Ga in a void of the film (site 1, with 2 Ti, 4 Ge and 1 Si as neighbours) at a contact of amorphous Ti0.50(Si,Ge)0.50 on Si0.5Ge0.5, sample 13
functional: PET-MAD (a learned potential, unrelaxed)
energy of segregation from the bulk: 1.21 eV

Sb for Si in plane 2 (site 3, with 2 Ti and 4 Si as neighbours) at a contact of amorphous Ti0.50Si0.50 on Si, sample 14
functional: r²SCAN (VASP, relaxed, spin orbit: False)
energy of segregation from the bulk: -0.986 eV
ΔΦ_Bn: -0.0392 eV
volume expansion caused by the dopant: 11.3 Å³

B replacing Si in atomic plane 1 of the interface between amorphous Ti0.50Si0.50 and Si (site 5, coordinated to 1 Ti and 4 Si, wide sample 6)
functional: HSE06 + spin-orbit coupling
energy of segregation from the bulk: -0.85 eV
ΔΦ_Bn: 0.107 eV

Ga for Si in plane 5 (site 1, with 4 Si as neighbours) at a contact of amorphous Ti0.50Si0.50 on Si, sample 1
functional: HSE06 + spin-orbit coupling
energy of segregation from the bulk: -0.773 eV
ΔΦ_Bn: 0.882 eV

S_Si on the film side of the a-Ti0.50(Si,Ge)0.50/Si0.5Ge0.5 contact (wide sample 3, site 7, neighbors: 7 Ti + 2 Ge + 1 Si)
functional: r²SCAN (VASP, relaxed)
energy of segregation from the bulk: -2.90 eV
ΔΦ_Bn: -0.00989 eV
volume expansion caused by the dopant: 2.60 Å³

interstitial In in the amorphous film of an a-Ti0.33(Si,Ge)0.67/Si0.5Ge0.5 contact (site 1, 4 Ge and 3 Si neighbors, sample 1)
functional: r²SCAN (VASP, relaxed, spin orbit: False)
energy of segregation from the bulk: -0.664 eV
ΔΦ_Bn: -0.0921 eV
volume expansion caused by the dopant: 5.96 Å³

silicon contacted by amorphous Ti0.50Si0.50 (sample 26) with In in place of Si at site 2 of plane 3 (4 neighboring Si atoms)
functional: PET-MAD (a learned potential, unrelaxed)
energy of segregation from the bulk: -0.607 eV

substitutional Sn on Si site 1 (3 Ti and 3 Si neighbors) in layer 1 of the a-Ti0.50Si0.50/Si interface (sample 7)
functional: HSE06 + spin-orbit coupling
energy of segregation from the bulk: -0.297 eV
ΔΦ_Bn: 0.00506 eV

Sb for Ge in plane 2 (site 3, with 1 Ti, 3 Ge and 1 Si as neighbours) at a contact of amorphous Ti0.50(Si,Ge)0.50 on Si0.5Ge0.5, sample 13
functional: r²SCAN (VASP, relaxed, spin orbit: False)
energy of segregation from the bulk: -1.08 eV
ΔΦ_Bn: -0.131 eV
volume expansion caused by the dopant: 8.94 Å³

B replacing Ge in atomic plane 1 at an amorphous Ti0.62(Si,Ge)0.38 contact to Si0.5Ge0.5 (sample 3, site 2, nearest neighbours: 3 Ti and 1 Si)
functional: r²SCAN (VASP, relaxed)
energy of segregation from the bulk: 0.0934 eV
ΔΦ_Bn: -0.0177 eV
volume expansion caused by the dopant: -7.99 Å³

As for Si in plane 4 (site 2, with 2 Ge and 2 Si as neighbours) at a contact of amorphous Ti0.62(Si,Ge)0.38 on Si0.5Ge0.5, sample 1
functional: r²SCAN (VASP, relaxed, k points: 4)
energy of segregation from the bulk: -0.606 eV
ΔΦ_Bn: -0.652 eV
volume expansion caused by the dopant: 0.872 Å³

Se for Si in the film (site 12, with 4 Ti and 1 Si as neighbours) at a contact of amorphous Ti0.50Si0.50 on Si, wide sample 5
functional: r²SCAN (VASP, relaxed)
energy of segregation from the bulk: -2.02 eV
ΔΦ_Bn: 0.0283 eV
volume expansion caused by the dopant: 4.51 Å³

Al for Si in plane 3 (site 1, with 4 Si as neighbours) at a contact of amorphous Ni0.50Si0.50 on Si, sample 1
functional: r²SCAN (VASP, relaxed)
energy of segregation from the bulk: -0.751 eV
ΔΦ_Bn: 0.333 eV
volume expansion caused by the dopant: -2.56 Å³

amorphous Ti0.50(Si,Ge)0.50 contact on Si0.5Ge0.5 (sample 10) with the Ge atom at site 2 of layer 1 (coordinated to 3 Ti, 2 Ge and 1 Si) replaced by Al
functional: r²SCAN (VASP, relaxed)
energy of segregation from the bulk: -0.282 eV
ΔΦ_Bn: 0.0881 eV
volume expansion caused by the dopant: -1.35 Å³

substitutional As on Si site 4 (3 Ti and 3 Si neighbors) in layer 2 of the a-Ti0.50Si0.50/Si interface (sample 17)
functional: r²SCAN (VASP, relaxed, force limit: 0.01)
energy of segregation from the bulk: -0.683 eV
ΔΦ_Bn: -0.190 eV
volume expansion caused by the dopant: 3.38 Å³

P-doped a-Ti0.50Si0.50/Si contact (sample 14, dopant on Si site 11 in the film, coordination 8 Ti + 1 Si)
functional: HSE06 (our DFT code, unrelaxed)
energy of segregation from the bulk: -1.26 eV
ΔΦ_Bn: -0.0152 eV